Computed values

crystal & symmetry & case & method & remark & result \\
\hline
Mo$_2$RhNi & I4/mmm & - & DFT (LDA) & - & lowest optical phonon at the zone centre (negative if imaginary) 153.5 cm⁻¹ \\
Pd$_6$Al$_5$(001) slab & Immm & slab thickness = 19.3 Å & v2-sregTM & - & density of states within about 0.2 eV of the Fermi level 0.392 states/eV per atom \\
Hf3VAl2C2 & P3m1 & neutral V vacancy, 32-atom cell & vdW-DF-cx & - & density of states within about 0.4 eV of the Fermi level 0.424 states/eV per atom \\
Ag$_5$Cu$_2$ & R$\bar{3}$m & palladium substituting for silver (site 1 of 3), on 1 of 20 sublattice sites & GAM & - & density of states within about 0.4 eV of the Fermi level 0.284 states/eV per atom \\
BaRh$_2$In$_5$(010) slab & Immm & slab thickness = 7.8 Å & hybrid DFT (HSE06) & doubtful: it includes the strain energy of another functional's geometry & surface energy 0.86 J/m2 \\
Sc6Au5Ag & Cmmm & - & DFT (PBEsol) & - & density of states within about 0.4 eV of the Fermi level 0.852 states/eV per atom; shear modulus (Hill average) 36.64 GPa; Young's modulus (Hill average) 99.06 GPa; Poisson's ratio (Hill average) 0.352; longitudinal speed of sound in a polycrystal 4.017 km/s; transverse speed of sound in a polycrystal 1.921 km/s \\
PtAgHg$_3$Cu$_3$ & Pmmm & - & r2SCAN-L & doubtful: it includes the strain energy of another functional's geometry & formation energy 0.17 eV/atom \\
CoNi2Au3Sn6 & C2/m & (100) surface, 12.7 Å film & DFT (PBEsol) & - & density of states within about 0.2 eV of the Fermi level 0.606 states/eV per atom \\